Calculated properties

r²SCAN+D3(BJ) gives MgLa2HfO6 (space group R-3) a mh* (harmonic average over directions) of 1.095 m₀.